Simulation summary

Compound & Symmetry & Theory & Elastic tensor component C$_{44}$ [GPa] & Poisson's ratio (Voigt–Reuss–Hill average) & Longitudinal sound velocity v$_{l}$ (polycrystalline) [km/s] & Transverse elastic wave velocity in the polycrystal [km/s] & Debye temperature from elastic constants [K] \\
\hline
ordered Sc$_{0.5}$Ga$_{0.5}$N & R$\bar{3}$m & MACE-MPA-0 (machine-learned potential) & 80.67 & 0.292 & 7.547 & 4.087 & 619.2 \\